Computed values

Compound  Case  Method  Remark  Result
freestanding (011)-oriented ZrO₂ thin film 7 cation layers thick, cut from the ferroelectric orthorhombic Pca2_1 phase  polar axis ∥ c, adsorbate-free  one-shot HSE06 on r2SCAN+rVV10 orbitals and geometries  not checked against measurements  energy of the parent bulk crystal relative to the bulk monoclinic (P21/c) phase 62.4 meV per cation
CH3CH adsorbed on Mo(111)  -  optB88-vdW//rev-vdW-DF2  the same calculation in rev-vdW-DF2 missed its lab check  formation energy w.r.t. CH₄(g) + H₂(g) 1.15 eV
amorphous InGaZnO4 (cooled at 270 K/ps)  O atom (bonded to 2 In and 2 Zn at 1.97 to 2.19 Å), defect-free, quenched sample 2  LAK on r2SCAN geometries  such values missed their lab check; a learned potential made the glass  C_Q(¹⁷O) -2.38 MHz
amorphous In-Zn mixed oxide with a molar In-to-Zn ratio of 1:1  O atom (bonded to 3 In and 1 Zn; 3.15 Å from the defect) at an O vacancy holding one H (charge +1; as H on metal; the missing O was bonded to 1 In and 3 Zn; nearest metals Zn at 1.7 Å, In at 2.2 Å, Zn at 2.4 Å, Zn at 2.5 Å and In at 3.3 Å)  r²SCAN  such values missed their lab check; a learned potential made the glass  C_Q(¹⁷O) 1.05 MHz; electric field gradient asymmetry parameter 0.42
hydroxylated α-Al2O3(0001), with 15.3 bridging OH per nm²  surface Al atom (bonded to 5 O, and to N of the adsorbate; 1.2 Å below the adsorbate-free surface's top heavy atom) beside the adsorbed product of the step OH* + aniline → NHPh* + H2O, coverage 0.73 per nm²  r2SCAN on r2SCAN+rVV10 geometries  the product may have lower forms  ground-state partial charge on Al from Bader analysis 2.51 e; Q_Bader of Al (final state, incl. core-hole charge) 2.93 e
Si vacancy near the interface of SiO2 on Si(001) under 1.5% biaxial tension  2.1 Å into the Si from interface 1, at a site bonded to 4 Si  HSE  one site in one model; a metastable level; the defect moves or rebonds away from this site; includes a wider rearrangement of the stack; this method missed its lab check  (+1/0) charge transition level above the VBM of amorphous SiO₂ 3.57 eV; conduction band minimum of amorphous SiO₂ minus the (+1/0) charge transition level 3.90 eV
reaction in water in which H₂O₂ oxidizes the Si–H bond of Si(SiH₃)F₂–H (a molecular model of silicon)  with 3 extra water molecules treated explicitly, 1 mol L⁻¹ etchant, oxidation via a multistep mechanism  DLPNO-CCSD(T)/CBS//B3LYP-D4 plus ωB97M-V/SMD solvation  this method missed its lab check  Gibbs free energy barrier at 25 °C (largest rise from the reactants or any preceding minimum) 94.4 kJ/mol; common logarithm of the transition-state theory (TST) rate per bond per second in 1 molar etchant at 25 °C -3.7
α-cristobalite SiO₂ (101) with silanol number α_OH = 4.9 nm⁻² (single silanols)  S atom (in a molecule with no bond to the surface; bonded to H and C; accepting an H bond from O) of intact adsorbed HexSH, adsorbate coverage of 0.61 per nm²  r2SCAN+rVV10  -  bond length d(S-H) 1.34 Å; bond length d(S-C) 1.83 Å; H···acceptor distance of the hydrogen bond accepted from O 2.22 Å; z coordinate relative to the highest non-hydrogen atom of the slab without adsorbate 2.0 Å